Computed values

1. EuBiW2O9 [Pnma, orthorhombic]: r2SCAN+D3 Eu spin magnetic moment m_s 5.92 Bohr magnetons